formula & space group & theory & remark & result \\
\hline
CoCu$_{2}$In$_{3}$ & P$\bar{3}$m1, no. 164 & HSE06 & doubtful: it includes the strain energy of another functional's geometry & E$_{form}$ 0.17 eV atom⁻¹ \\
Ge$_{6}$Si$_{3}$C & R3m, no. 160 & PET-MAD-S 1.6 (machine-learned potential) & without LO-TO splitting & highest Γ-point phonon frequency 639 cm⁻¹ \\